Formula & System & Functional & Remark & Result \\
\hline
amorphous In-Ga oxide (In:Ga = 3:1) & O atom (bonded to 1 In and 2 Ga at 1.90 to 2.08 Å), defect-free, quenched sample 7 & HSE06 on r²SCAN geometries & such values missed their lab check; a learned potential made the glass & oxygen-17 quadrupolar coupling C_Q 5.20 MHz \\
amorphous indium gallium zinc oxide with an atomic ratio of In:Ga:Zn = 2:3:1 & O atom (bonded to 3 In and 1 Ga; to 2 In and 1 Ga without the defect; 3.52 Å from the defect) at an O vacancy (charge +2; the missing O was bonded to 1 In and 2 Ga; nearest metals Ga at 2.0 Å, In at 2.0 Å, Ga at 3.0 Å, Ga at 3.1 Å and Ga at 3.5 Å) & HSE06 on r²SCAN geometries & such values missed their lab check; a learned potential made the glass & oxygen-17 quadrupolar coupling C_Q 3.23 MHz \\
amorphous In-Zn oxide (In:Zn = 1:2) & O atom (bonded to 1 In and 3 Zn at 1.98 to 2.15 Å), defect-free, quenched sample 4 & r2SCAN & such values missed their lab check; a learned potential made the glass & oxygen-17 quadrupolar coupling C_Q -1.81 MHz; η (EFG) 0.09 \\
a-Ga$_2$O$_3$ & O atom (bonded to 3 Ga; 2.69 Å from the defect) (the higher in coupling of 2 such) at an O vacancy (charge +2; the missing O was bonded to 3 Ga; nearest metals Ga at 1.9 Å, Ga at 2.4 Å, Ga at 2.7 Å, Ga at 3.0 Å and Ga at 3.2 Å) & LAK on r²SCAN geometries & such values missed their lab check; a learned potential made the glass & oxygen-17 quadrupolar coupling C_Q 5.87 MHz \\
non-crystalline In-Ga oxide of metal composition In:Ga = 2:1 & O atom (bonded to 3 In; 3.59 Å from the defect) at an O vacancy (charge 0; the missing O was bonded to 1 In and 2 Ga; nearest metals Ga at 1.5 Å, In at 2.1 Å, Ga at 2.1 Å, In at 3.0 Å and In at 3.5 Å) & HSE06 on r²SCAN geometries & such values missed their lab check; a learned potential made the glass & oxygen-17 quadrupolar coupling C_Q 6.00 MHz \\
amorphous indium gallium zinc oxide with an atomic ratio of In:Ga:Zn = 3:1:1 & O atom (bonded to 3 In and 1 Ga; 2.54 Å from the defect) at an O vacancy holding two H (charge 0; as two H on metals; the missing O was bonded to 4 In; nearest metals In at 2.1 Å, In at 2.2 Å, In at 2.4 Å, In at 2.6 Å and In at 3.8 Å) & HSE06 on r²SCAN geometries & such values missed their lab check; a learned potential made the glass; the structure isn't a minimum in HSE06 & oxygen-17 quadrupolar coupling C_Q 2.63 MHz \\
a-InGaZnO$_4$ & O atom (bonded to 2 In and 2 Zn; 3.30 Å from the defect) at interstitial H (charge +1; as a hydroxyl; nearest metals In at 2.5 Å, Zn at 2.5 Å, Zn at 2.5 Å, Ga at 2.8 Å and Zn at 3.1 Å) & HSE06 on r²SCAN geometries & such values missed their lab check; a learned potential made the glass & oxygen-17 quadrupolar coupling C_Q 3.32 MHz \\
amorphous indium gallium zinc oxide with an atomic ratio of In:Ga:Zn = 4:1:1 & O atom (bonded to 3 In and 1 Zn; 3.98 Å from the defect) at interstitial H (charge -1; as a hydroxyl; nearest metals Ga at 2.5 Å, Ga at 2.5 Å, In at 2.6 Å, In at 2.7 Å and In at 2.8 Å) & HSE06 on r²SCAN geometries & such values missed their lab check; a learned potential made the glass; the structure isn't a minimum in HSE06; metals trap two of the electrons, and in HSE06 such forms are almost never as stable as charge +1 & oxygen-17 quadrupolar coupling C_Q -2.19 MHz \\
amorphous indium gallium zinc oxide with an atomic ratio of In:Ga:Zn = 5:1:6 & O atom (bonded to 1 In and 3 Zn; 3.09 Å from the defect) at two interstitial H from a split H2 (charge 0; as one H on metal and a hydroxyl; the metals nearest to either H are Zn at 1.7 Å, Zn at 1.8 Å, In at 2.7 Å, Zn at 2.7 Å and Zn at 2.7 Å) & LAK on r²SCAN geometries & such values missed their lab check; a learned potential made the glass; the sign means little, as η is near 1 & oxygen-17 quadrupolar coupling C_Q 2.58 MHz \\
non-crystalline Ga-Zn oxide of metal composition Ga:Zn = 1:5 & O atom (bonded to 4 Zn at 1.95 to 2.02 Å) (the lower in coupling of 2 such), pristine, quenched model 3 & HSE06 on r²SCAN geometries & such values missed their lab check; a learned potential made the glass & oxygen-17 quadrupolar coupling C_Q 2.13 MHz \\
non-crystalline In-Ga oxide of metal composition In:Ga = 1:1 & O atom (bonded to 1 In and 2 Ga; 3.32 Å from the defect) at an O vacancy (charge +2; the missing O was bonded to 2 In and 1 Ga; nearest metals In at 1.9 Å, In at 2.3 Å, Ga at 2.6 Å, Ga at 3.1 Å and In at 3.2 Å) & LAK on r²SCAN geometries & such values missed their lab check; a learned potential made the glass & oxygen-17 quadrupolar coupling C_Q 5.38 MHz \\
amorphous In-Ga-Zn oxide (In:Ga:Zn = 1:4:1) & O atom (bonded to 1 In, 2 Ga and 1 Zn; 2.57 Å from the defect) at an O vacancy holding one H (charge -1; as H on metal; the missing O was bonded to 3 Ga and 1 Zn; nearest metals Ga at 1.5 Å, Ga at 1.8 Å, Zn at 2.2 Å, Ga at 2.4 Å and Zn at 3.4 Å) & HSE06 on r²SCAN geometries & such values missed their lab check; a learned potential made the glass; it may ionize in a larger cell; metals trap two of the electrons, and in HSE06 such forms are almost never as stable as charge +1 & oxygen-17 quadrupolar coupling C_Q 3.12 MHz \\
non-crystalline Ga-Zn oxide of metal composition Ga:Zn = 5:1 & O atom (bonded to 3 Ga; 2.91 Å from the defect) at an O vacancy holding one H (charge -1; as H on metal; the missing O was bonded to 3 Ga; nearest metals Ga at 1.5 Å, Ga at 1.5 Å, Ga at 1.8 Å, Ga at 3.3 Å and Ga at 3.5 Å) & LAK on r²SCAN geometries & such values missed their lab check; a learned potential made the glass; metals trap two of the electrons & oxygen-17 quadrupolar coupling C_Q 6.16 MHz \\
non-crystalline In-Ga oxide of metal composition In:Ga = 1:2 & O atom (bonded to 3 Ga; 3.32 Å from the defect) at an O vacancy (charge 0; the missing O was bonded to 1 In and 3 Ga; nearest metals Ga at 1.6 Å, Ga at 1.7 Å, Ga at 2.3 Å, In at 2.7 Å and Ga at 3.2 Å) & LAK on r²SCAN geometries & such values missed their lab check; a learned potential made the glass & oxygen-17 quadrupolar coupling C_Q 6.00 MHz \\
amorphous In-Ga-Zn oxide (In:Ga:Zn = 2:1:2) & O atom (bonded to 2 In, 1 Ga and 1 Zn; 3.73 Å from the defect) at interstitial H (charge -1; as a hydroxyl; nearest metals Zn at 2.6 Å, Zn at 2.7 Å, In at 2.7 Å, Ga at 3.0 Å and Zn at 3.2 Å) & HSE06 on r²SCAN geometries & such values missed their lab check; a learned potential made the glass; it may ionize in a larger cell; metals trap two of the electrons, and in HSE06 such forms are almost never as stable as charge +1; includes a lasting rearrangement of the glass & oxygen-17 quadrupolar coupling C_Q -1.99 MHz \\
amorphous In-Zn oxide (In:Zn = 1:5) & O atom (bonded to 1 In and 3 Zn; 3.01 Å from the defect) at an O vacancy holding two H (charge +2; as one H on metal and a hydroxyl; the missing O was bonded to 2 In and 2 Zn; nearest metals Zn at 1.9 Å, Zn at 1.9 Å, In at 2.6 Å, In at 2.9 Å and Zn at 3.3 Å) & r2SCAN & such values missed their lab check; a learned potential made the glass & oxygen-17 quadrupolar coupling C_Q -2.90 MHz; η (EFG) 0.46 \\